Simulation summary

Within rev-vdW-DF2, Co(CO)2 adsorbed on the AlCl-precovered (5.5 nm⁻²), Al/Co-terminated CoAl(110) surface (0.91 nm² cell) (remark: the layer rearranges into a higher form than its reference, and a lower one may exist) is found to have a shortest bond from adsorbate Co to surface Al of 2.41 Å, a shortest bond from adsorbate Co to surface Co of 2.55 Å, a shortest bond from adsorbate C to surface Co of 1.86 Å, a longest Co-C bond length within the adsorbate of 1.97 Å and a longest C-O bond length within the adsorbate of 1.18 Å.